Calculated properties

crystal & system & method & AMSET electron drift mobility at T = 300 K [cm²/(V s)] & Seebeck coefficient calculated with AMSET at 300 K and an electron concentration of 10¹⁹ cm⁻³ [μV K⁻¹] & maximum n-type power factor at 300 K (AMSET) [μW/(cm K²)] \\
\hline
β-PbF2 & temperature: 300, carriers: electrons, doping: 19 & AMSET in r²SCAN with spin-orbit coupling & 7 & -351 & 21.8 \\